Task: estimate the r2SCAN with HSE06 band edges result for interstitial H in Y4Al2O9 [P21/c] (in the growth that favours it most) (remark: further charges may be stable).
Answer: formation energy (charge +1, Fermi level at VBM) -2.46 eV and formation energy (charge -1, Fermi level at VBM) 5.25 eV

Q: What does HSE06 give for Sc on As's site in zircon-type ScAsO4 [I41/amd]?
A: The charge-state transition level (+3/+2) referenced to the VBM is 1.61 eV, the charge-state transition level (+3/+2) under the CBM is 4.39 eV, the charge-state transition level (+2/+1) referenced to the VBM is 1.66 eV and the charge-state transition level (+2/+1) under the CBM is 4.34 eV.

Q: What does r²SCAN give for the (010) surface of Cu3Sn(PO4)4 [Pm] (ending in 2 O over CuSnP2O4)?
A: The work function Φ is 7.80 eV.

Task: estimate the HSE06 result for the (100) face of monoclinic BaSr(O2)2 [C2/m, No. 12] (terminated by 2 O over BaSr, from the bulk band edges).
Answer: VBM depth below vacuum 5.66 eV

Q: What does r2SCAN+rVV10 with HSE06 band edges give for N on Se's site in CuP2Se [Pbca]?
A: The charge-state transition level (0/-1) referenced to the VBM is 0.74 eV and the charge-state transition level (0/-1) under the CBM is 0.72 eV.

Task: estimate the HSE06 result for Li at the Al position complexed with B at the Al position in aluminum nitride (remark: the host may rearrange around B_Al–Li_Al(+2)).
Answer: pair binding energy ((B_Al-Li_Al)^•• from B_Al^• + Li_Al^•, energy released on pairing) 0.50 eV

Task: estimate the r2SCAN+rVV10 result for orthorhombic AgSbO(SeO3)2 [Cmcm, No. 63].
Answer: electron affinity (EA) of a single layer 2.84 eV, monolayer thickness between outermost atomic centers 4.52 angstrom, layer-to-layer distance in the crystal 5.36 angstrom and shortest interatomic distance between layers 2.79 angstrom

Task: estimate the HSE06 result for a Ca vacancy in monoclinic Ca3Si8P14 [P21/c, No. 14] (Wyckoff position 4e at (0.33, 0.15, 0.83)) (remark: further charges may be stable).
Answer: charge-state transition level (-1/-2) referenced to the VBM 0.40 eV and charge-state transition level (-1/-2) under the CBM 1.13 eV

Task: estimate the r²SCAN result for the (001) surface of Ca3TeO6 [P21/c] (ending in O over Ca, from the bulk band edges).
Answer: electron affinity 1.03 eV

Q: What does HSE06 give for W at the Hf position complexed with Si at the Hf position in monoclinic HZO [Pc, No. 7] (ordered alloy) (remark: some electrons of Si_Hf–W_Hf(-3) may be the host's own; some electrons of Si_Hf(-2) may be the host's own)?
A: The pair binding energy ((Si_Hf-W_Hf)′′′ from Si_Hf′′ + W_Hf′, energy released on pairing) is 0.20 eV.

Task: estimate the r2SCAN with HSE06 band edges result for the Bi self-interstitial in α-bismuth tantalate (remark: further charges may be stable).
Answer: ZPL energy for hole capture by the +1 charge state 2.86 eV, Franck–Condon shift for hole capture at charge +1 0.74 eV, peak emission energy Eem for hole capture at charge +1 (if radiative) 2.12 eV and PL band width W(300 K) for hole capture by the +1 state 0.52 eV

Task: estimate the HSE06 result for the (001) surface of CuCrHfS4 [Imma] (ending in Cu over Cr2S4, from the bulk band edges).
Answer: electron affinity 4.82 eV

Q: What does r2SCAN+rVV10 give for the (1-11) face of triclinic barium hexafluoroantimonate [P-1, No. 2] (terminated by F over F and F, from the bulk band edges)?
A: The electron affinity is 4.68 eV.

Task: estimate the r2SCAN+rVV10 result for monoclinic Nb2VS6 [C2/m, No. 12].
Answer: magnetic moment 0.00 Bohr magnetons per atom

Task: estimate the r²SCAN result for the (0001) face of hexagonal NbAu2 [P6/mmm, No. 191] (terminated by a half-occupied layer of Nb over 2 Au).
Answer: displacement of surface niobium atoms away from the middle of the slab -0.35 angstrom

Task: estimate the r²SCAN result for the (001) face of tetragonal CaSi3 [I4/mmm, No. 139] (terminated by Ca over 4 Si).
Answer: work function Φ 3.24 eV

Q: What does r²SCAN give for Li4BaZn3F12 [R32]?
A: The average volume per atom is 12.9 Å^3/atom.

Task: estimate the r2SCAN+rVV10 with HSE06 band edges result for a Rb vacancy in orthorhombic RbKS [Pnma, No. 62] (remark: further charges may be stable).
Answer: 0–0 transition energy for electron capture starting from charge state 0 2.48 eV, relaxation energy for electron capture in charge state 0 0.56 eV, mean energy of the phonons coupled to electron capture by a center of charge 0 18 meV, lower limit on the Huang–Rhys factor for electron capture by a center of charge 0 30.4, classical barrier for electron capture by multiphonon emission at a center of charge 0 1.66 eV and vertical emission energy for radiative electron capture by the 0 state 1.92 eV

Q: What does r²SCAN give for the (001) face of tetragonal CaPt2Ge2 [P4/nmm, No. 129] (terminated by Ca over Pt and, on the other side, terminated by Ge over 2 Pt)?
A: The mean surface excess energy per unit area is 1.13 J m⁻² and the directionally averaged mean tensile surface stress f is -0.3 N/m.

Q: What does r2SCAN with HSE06 band edges give for Mg at the Al position in orthorhombic GaAl3N4 [Pmn21, No. 31] (Wyckoff position 4b at (0.25, 0.33, 0.5)) (remark: further charges may be stable)?
A: The unpaired electron count at charge 0 is 1 and the unpaired electron count at charge -1 is 0.00.

Task: estimate the r2SCAN+rVV10 with HSE06 band edges result for the H interstitial in orthorhombic TlLaGeSe4 [Pbca, No. 61] (Δμ at the growth limit of lowest defect ΔHf).
Answer: formation energy ΔEf with the Fermi level at the center of the bandgap 1.38 eV

Q: What does r²SCAN give for a single niobium impurity atom in tetragonal ScHf4N5 [I4/m, No. 87] (remark: it replaces Hf; with a chemical potential of -2.08 eV for the replaced atom)?
A: The ΔH_sol (elemental solute reference) is -0.75 eV.

Task: estimate the HSE06 result for the (10-11) face of hexagonal SrAs [P-62m, No. 189] (terminated by a half-occupied layer of Sr over As, from the bulk band edges).
Answer: VBM depth below vacuum 2.93 eV

Q: What does HSE06 give for a Sn vacancy in rutile stannic oxide [P42/mnm, No. 136] (remark: the host may rearrange around v_Sn(-1); v_Sn can rearrange into a lower defect)?
A: The metastable charge-state transition level (-1/-2) referenced to the VBM is 2.32 eV and the metastable charge-state transition level (-1/-2) under the CBM is 0.52 eV.